MgCd$_{2}$Zn$_{3}$O$_{6}$ (Cm), +1.5% [001] uniaxial strain
functional: DFT-PBEsol
longest distance from Cd to its first shell of neighbours: 2.194 Å
mean transverse strain: -0.609 %

CoNiSi4 (P4/mmm), -1.6% uniaxial strain along [100]
functional: DFT-PBEsol
lattice constant c: 5.391 Å
density: 5.069 g/cm³
mean distance to the nearest neighbour: 2.293 Å
shortest distance from Co to its first shell of neighbours: 2.285 Å
longest distance from Co to its first shell of neighbours: 2.297 Å
mean transverse strain: 0.477 %

Sc$_{3}$InAl$_{2}$N$_{6}$ (C2)
functional: DFT-r2SCAN
mean electron effective mass: 0.49 m_e

Ni9Al3C (P4/mmm), +1.2% biaxial strain in the (001) plane
functional: DFT-PBE
strain normal to the (001) plane: -1.470 %

cubic perovskite KZnF3 (Pm-3m)
functional: PBEsol+D3(BJ)
remark: doubtful
hole mass (harmonic mean over directions): 1.118 m_e

W$_{3}$MoS$_{8}$ (Imm2), (010) biaxial strain, ε = +1%
functional: GFN1-xTB (tight binding)
hole mass (harmonic mean over directions): 0.735 m_e
energy relative to the unstrained cell: 2.374 meV/atom
mean in-plane stress, positive in tension: 2.179 GPa

Pt$_{2}$NiCu$_{3}$ (P$\bar{3}$m1)
functional: DFT (LDA)
density of states within about 0.2 eV of the Fermi level: 0.868 states/eV per atom
spin polarisation near the Fermi level: -48.82 %
largest spin moment on one atom: 0.672 μB

InGa2AlP4 (Pm)
functional: rSCAN
mean electron effective mass: 0.32 m_e

LiPSe$_{2}$ (Cc)
functional: PBE+D3(BJ)
volume: 19.7 Å³/atom

mawbyite (H$_{2}$PbFe$_{2}$As$_{2}$O$_{10}$), AFM, alternating (110) planes
functional: DFT-PBE
density: 5.133 g/cm³
mean distance to the nearest neighbour: 1.626 Å
experiment: H2PbFe2As2O10 (carminite, Cccm): density = 5.46 g/cm³ (X-ray cell)

K$_{3}$BaSe$_{2}$I (P4/mmm)
functional: DFT-PBEsol
density: 3.071 g/cm³
mean distance to the nearest neighbour: 3.308 Å
lattice constant a: 6.617 Å
lattice constant c: 6.663 Å
mean distance from the I site to its 6 nearest neighbours: 3.316 Å

In$_{2}$GaAlS$_{6}$ (P$\bar{6}$m2)
functional: MACE-MPA-0 (machine-learned potential)
remark: without LO-TO splitting
highest zone-center phonon frequency: 404 cm-1

HfTiN$_{2}$ (Pmmn), (001) biaxial strain, ε = -3%
functional: DFT-PBEsol
calculated band gap: 0.00 eV

MoNbCN (Pm)
functional: DFT (LDA)
formation energy: -0.72 eV/atom

Hg$_{4}$Zn$_{4}$S$_{5}$Se$_{3}$ (Cm), +3% [100] uniaxial strain
functional: WC
volume: 23.2 Å³/atom

FeNiCdZn (Pmm2), (001) biaxial strain, ε = -1.2%
functional: DFT-PBE
density of states within about 0.2 eV of the Fermi level: 0.613 states/eV per atom
mean Fermi velocity: 3.519 10⁵ m/s
spin polarisation near the Fermi level: -46.72 %
largest spin moment on one atom: 2.641 μB
energy relative to the unstrained cell: 2.444 meV/atom
mean in-plane stress, positive in tension: -1.987 GPa

Cr$_{3}$FeO$_{6}$ (R3), (0001) biaxial strain, ε = -3%
functional: MACE-MPA-0 (machine-learned potential)
volume: 10.0 Å³/atom

NbW$_{3}$ (Fm$\bar{3}$m)
functional: DFT-PBE
volume: 16.5 Å³/atom

cubic spinel cadmium orthostannate
functional: DFT-r2SCAN
Poisson's ratio (Hill average): 0.373
longitudinal speed of sound in a polycrystal: 5.376 km/s
transverse speed of sound in a polycrystal: 2.417 km/s
elastic Debye temperature: 337.7 K

Ag$_{6}$ZnSn (Pmm2), +2.4% biaxial strain parallel to (100), zero out-of-plane strain
functional: DFT-PBEsol
remark: doubtful
energy relative to the unstrained cell: 12.94 meV/atom

Sc$_{2}$InN$_{3}$ (P$\bar{3}$m1)
functional: DFT-PBEsol
volume: 11.6 Å³/atom

SnSe (Pm-3m)
functional: DFT-PBE
formation energy: -0.17 eV/atom
experiment: SnSe (Pnma): formation enthalpy = -94.1 kJ/mol (298 K)

Y3Sc4InN8 (Pm)
functional: LAK
remark: doubtful
mean electron effective mass: 0.33 m_e

Ta$_{4}$WTiC$_{6}$ (C2/m), (100) biaxial strain, ε = -1.2%
functional: DFT-r2SCAN
lattice constant a: 5.460 Å
lattice constant b: 9.283 Å
lattice constant c: 5.360 Å
density: 13.30 g/cm³
mean distance to the nearest neighbour: 2.189 Å
shortest distance from W to its first shell of neighbours: 2.200 Å